- Ba2NpNbO6 (space group C2/m), (10-1) surface: r²SCAN surface energy 0.99 J/m2
- Ra3Sc4O9 (space group R-3m, no. 166): r²SCAN volume 14.8 Å³/atom
- TlAg7Cd16Ga8S32 (space group Cm, no. 8): r²SCANh volume 23.7 Å³/atom
- SrCdO2 (space group Pnma, no. 62): DD-RSH-CAM with spin-orbit coupling theoretical excess of the least direct gap over the band gap by DD-RSH-CAM 0.09 eV
- SnSe15O32 (space group Cm, no. 8): HSE06+D3 theoretical band gap with spin-orbit coupling 4.29 eV, density 4.41 g/cm³, energy above competing phases 57 meV/atom
- Pd5BiSe2 (space group I4/mmm, no. 139): r²SCAN density 9.41 g/cm³, energy above competing phases 39 meV/atom, states at Fermi level 0.45 per eV per atom
- SrCu9Sn4 (space group I4/mcm, no. 140): r²SCAN density 8.18 g/cm³, energy above competing phases -13 meV/atom, cohesive energy 3.71 eV/atom, states at Fermi level 0.18 per eV per atom
- ScInS2 (space group P6_3/mmc, no. 194): r²SCAN density 4.13 g/cm³, energy above competing phases 42 meV/atom, cohesive energy 4.59 eV/atom